Calculated properties

formula	space group	case	method	surface energy per unit area [J/m^2]
Hf3InN	Cmcm	(1 3 0) surface	DFT-r2SCAN	1.8
La4Te3S	Pm-3m	(100) surface	r2SCAN+rVV10	0.6
La9Co2Pb3	P-3m1	(01-12) surface, NSP calculation	DFT-r2SCAN	0.7
Ti4ON	I41md	(1 0 1) surface	DFT-r2SCAN	1.9
perovskite TmCoO3	-	(1 0 0) surface, NSP calculation	r2SCAN+U	2.0
monazite-type CaSeO4	P21/c	(011) surface	DFT-r2SCAN	0.3
NbMo4	C2/m	(3 1 0) surface	DFT-r2SCAN	3.1
AgIn2SbTe2	I-4m2	(0 0 1) surface	r2SCAN+rVV10	0.3
alpha-MnMoO4	-	(1 1 0) surface	r2SCAN+U	0.3
Sc3Ni2In3	P-62m	(10-11) surface, NSP calculation	DFT-r2SCAN	1.4
ScSbS3	P21/m	(0 0 1) surface	r2SCAN+rVV10	0.1
ZrTiN2	P4/mmm	(0 0 1) surface	DFT-r2SCAN	1.6
Cu6AgGa6	Immm	(0 3 1) surface	DFT-r2SCAN	0.9
DyFe5B2	Immm	(121) surface	DFT-r2SCAN	2.3
SrGa2S4	Fddd	(0 0 1) surface	DFT-r2SCAN	0.5
BaMgTe2	Pnma	(1 0 0) surface	r2SCAN+rVV10	0.6